AlP (F-43m) at 6.25% Ge occupancy of the P site (1.5×10²¹ Ge atoms per cm³) (r2SCAN cell size and shape kept as before doping, periodically spaced neutral dopants, local point group -43m) was studied in r²SCAN (remark: not checked against measurements), where its mean nearest-neighbour distance of germanium equals 2.431 Å, its displacement Δr of Ge relative to the host lattice site equals 0.00 Å and its mean radius R_1 of the replaced atom's first coordination shell in the dopant-free host equals 2.372 Å.

Within B3LYP-D4/C-PCM, the first transition state in the aqueous cleavage of the Ge-Ge bond of Ge(OH)3-GeH3 (a cluster model of germanium) by OH⁻ with N(CH3)4⁺ (3 further explicit waters, etchant at 1 mol/L, its parts already together, associative path; at this point: Ge-O forms) is found to have a r(Ge–Ge_leaving) of 2.431 Å, an imag. freq. (abs. value) of 94 cm⁻¹, a length of the partially formed Ge-O bond of 2.573 Å and a ∠(incoming group···central atom–leaving group) of 81 degrees.